First-principles data

compound; case; theory; remark; ¹¹⁵In quadrupolar coupling constant C_Q [MHz]
glassy InGaZnO₄; "In atom (bonded to 4 O and 1 H; to 6 O without the defect; 2.01 Å from the defect) at an O vacancy holding two H (charge 0; as two H on metals; the missing O was bonded to 3 In and 1 Zn; nearest metals Zn at 1.9 Å, In at 2.2 Å, In at 2.2 Å, In at 2.3 Å and Zn at 3.0 Å)"; LAK on r²SCAN geometries; "such values missed their lab check, which had only other elements; a learned potential made the glass"; 238